Calculated properties

bare amorphous InGaZnO4, surface O atom (bonded to Ga, and to Si of the adsorbate; 0.5 Å below the adsorbate-free surface's top heavy atom) beside reacted Si2Cl6 (split into Cl5Si2 (on O and Zn) and Cl (on Ga)), coverage 0.86 per nm²; r²SCAN+rVV10 (remark: one small patch, and a learned potential made the glass; other products may be lower); length of the O–Ga bond 1.80 angstrom; bond length between surface O and adsorbate Si 1.58 angstrom